Computed values

DFT-r2SCAN predicts that Ti4IrAu (P4/mmm) has an incompressibility of 165 GPa.

DFT-r2SCAN gives Cs2IrF6 (P-3m1) an incompressibility of 25 GPa.

DFT-r2SCAN predicts that Y4Pd3Cu (Pmm2) has an incompressibility of 84 GPa.

DFT-r2SCAN predicts that Na2SrMg(PO4)2 (C2/c) has an incompressibility of 90 GPa.

DFT-r2SCAN gives Ca2Cu3AgAs4 (P-4m2) an incompressibility of 84 GPa.

DFT-r2SCAN predicts that La3Cu3As4 (I-43d) has an incompressibility of 83 GPa.

DFT-r2SCAN predicts that LuNi4Cd (F-43m) has an incompressibility of 155 GPa.

r2SCAN+rVV10 gives NaSn(C2O4)F·H2O (P-1) an incompressibility of 23 GPa.

DFT-r2SCAN predicts that Hf2BBi (P63/mmc) has an incompressibility of 118 GPa.

DFT-r2SCAN predicts that Ti2GaAl2 (P4/m) has an incompressibility of 119 GPa.

DFT-r2SCAN gives La6In2Ga (P-62m) an incompressibility of 41 GPa.

DFT-r2SCAN predicts that LaZn2PN4 (I-42m) has an incompressibility of 165 GPa.